DFT results

crystal, symmetry, method, result
intermetallic Co3Ir, #25, DFT-PBEsol, electronic mean free path λ at T = 300 K weighted by contribution to the current 5.0 nm; conductivity spin polarization (σ_maj − σ_min)/(σ_maj + σ_min) 12 %
gadolinium rhodium boride GdRh3B2, #191, DFT-PBEsol, electronic mean free path λ at T = 300 K weighted by contribution to the current 4.4 nm; conductivity spin polarization (σ_maj − σ_min)/(σ_maj + σ_min) -6 %
brezinaite (Cr3S4), #12, DFT-PBEsol, electronic mean free path λ at T = 300 K weighted by contribution to the current 1.6 nm; absolute spin polarisation of the current 0.0 %
Rh2MnAl, Fm-3m, DFT-PBEsol, electronic mean free path λ at T = 300 K weighted by contribution to the current 8.7 nm; absolute spin polarisation of the current 0.0 %
intermetallic Fe9Co7, #221, DFT-PBEsol, electronic mean free path λ at T = 300 K weighted by contribution to the current 59 nm; conductivity spin polarization (σ_maj − σ_min)/(σ_maj + σ_min) 93 %
Hf2Co21B6, Fm-3m, DFT-PBEsol, electronic mean free path λ at T = 300 K weighted by contribution to the current 11 nm; conductivity spin polarization (σ_maj − σ_min)/(σ_maj + σ_min) 76 %
cobalt gallium germanide CoGaGe, #129, DFT-PBEsol, electronic mean free path λ at T = 300 K weighted by contribution to the current 8.9 nm; absolute spin polarisation of the current 0.0 %
Ni3Cu, Pm-3m, DFT-PBEsol, electronic mean free path λ at T = 300 K weighted by contribution to the current 51 nm; conductivity spin polarization (σ_maj − σ_min)/(σ_maj + σ_min) 72 %
intermetallic Mn2RhPt, #139, DFT-PBEsol, electronic mean free path λ at T = 300 K weighted by contribution to the current 5.3 nm; absolute spin polarisation of the current 0.0 %
Fe5Co3, P4/mmm, DFT-PBEsol, electronic mean free path λ at T = 300 K weighted by contribution to the current 59 nm; conductivity spin polarization (σ_maj − σ_min)/(σ_maj + σ_min) 91 %
intermetallic Co8Al, #139, DFT-PBEsol, electronic mean free path λ at T = 300 K weighted by contribution to the current 36 nm; conductivity spin polarization (σ_maj − σ_min)/(σ_maj + σ_min) 93 %
FeIr3, Pm-3m, DFT-PBEsol, electronic mean free path λ at T = 300 K weighted by contribution to the current 3.8 nm; absolute spin polarisation of the current 0.0 %